{"formula": "Ta5(NH2)N8", "sg": "C2/m", "case": "(001) surface", "xc": "DFT (r2SCAN)", "ionization potential (IP) [eV]": 5.07}